DFT results

AlGeAsO6 in Pmn21; G0W0@r2SCAN; calculated E_g^G₀W₀ 4.18 eV
InCd2AsTe2 in Pmn21; HSE06; calculated band gap 0.94 eV
Al3YC3 in R3m; r2SCAN; formation energy -0.40 eV atom⁻¹
In7SnCAs7S32 in P1; r2SCAN+rVV10; formation energy -0.26 eV atom⁻¹
ThCr2Si2-type Co2LaSi2 in I4/mmm; r2SCAN; crystal density 6.40 g/cm^3; energy relative to the most stable decomposition products -67 meV per atom; atomization energy per atom 5.20 eV atom⁻¹; density of states at the Fermi level 0.58 per eV per atom
Pt8Rh4Li6Ge3Si3 in P-3m1; r2SCAN+rVV10; calculated band gap 0.00 eV
K2W2O7 (potassium ditungstate) in P21212; r2SCAN; formation energy -2.39 eV atom⁻¹
AlLaLi2O4 in I-42m; an estimate of Ce³⁺'s light (r2SCAN+U ΔSCF and a learned potential's force constants, scaled to measurement); estimated E_em (Ce³⁺, 5d→4f) 3.18 eV
MoIn30YSe40S8 in P1, (011) surface; r2SCAN+rVV10; E_surf 0.40 J m-2
TlLa7 in Fm-3m, (100) surface; r2SCAN (remark: on the La side of (100), next to La); energy barrier for dissociating gaseous CH4 on the surface (r²SCAN) 0.72 eV; r2SCAN TS energy for CH4 dissociation relative to the gas-phase molecule and clean surface 0.72 eV; r2SCAN dissociative adsorption energy of CH4 (adjacent fragments) -0.78 eV
Ta2KRbTe2O12 in P312, neutral oxygen vacancy; HSE06; change in total cell magnetization due to one vacancy 0.00 μ_B
Ta4RuTe4 in C2/c; r2SCAN; formation energy -0.41 eV atom⁻¹
BeV2O6 in C2; r2SCAN; self-trapping energy E_ST for electrons 0.22 eV; electron polaron level depth (E_CBM − ε_pol) 0.81 eV; self-trapping energy E_ST of an electron polaron on a metal or metalloid atom 0.22 eV
AgCr2O4 in Fd-3m; r2SCAN; V/N 11.2 Å³ per atom
Hf4Zr16O37S in P1; r2SCAN; crystal density 6.48 g/cm^3; energy relative to the most stable decomposition products 80 meV per atom; atomization energy per atom 7.45 eV atom⁻¹
Zr2Si2Te3S4 in P-1; r2SCAN+rVV10; V/N 28.5 Å³ per atom